- FeInLi2O4 (#119): GGA-PBE computed electronic band gap 0.0 eV
- Cu5Li3 (#156): PET-OMat-S (machine-learned potential) lowest ω_opt(Γ) (< 0 if imaginary) 31.12 cm^-1